Compound & Case & Method & Remark & Core-level O 1s binding-energy shift (relative to its element's mean in the defect-free film) [eV] \\
\hline
low-density a-InGaZnO$_4$ (ρ = 5.24 g/cm³) & O atom (neighbours Zn at 1.93 Å (which has 3 O), Zn at 1.97 Å (4 O), In at 2.11 Å (5 O), Zn at 2.26 Å (4 O); 3.2 Å from the defect) at interstitial H (charge -1; as H on metal; nearest metals Zn at 1.7 Å, Zn at 1.8 Å, In at 3.1 Å, In at 3.4 Å and Zn at 3.7 Å) & HSE06 ΔSCF on r2SCAN geometries & not checked against measurements; a learned potential made the glass; the structure isn't a minimum in HSE06; usually not the lowest form at this charge; includes a lasting rearrangement of the glass; without the cell's charged background, about 0.2 eV higher per unit of positive charge & -0.32 \\